First-principles data

Compound, Case, Method, Remark, Quadrupole coupling C_Q of ¹⁷O [MHz], Field-gradient asymmetry η
amorphous form of InGaZnO4, "O atom (neighbours Zn at 1.91 Å (which has 4 O), Zn at 2.01 Å (5 O), In at 2.18 Å (5 O), In at 2.32 Å (6 O); 1.87 Å from the defect) at an O vacancy holding one H (charge +1; as H on metal; the missing O was bonded to 1 In, 1 Ga and 1 Zn; nearest metals In at 1.9 Å, Ga at 2.3 Å, Zn at 2.4 Å, In at 2.8 Å and In at 3.4 Å)", LAK on r²SCAN geometries, such values missed their lab check; a learned potential made the glass, 2.14, 0.39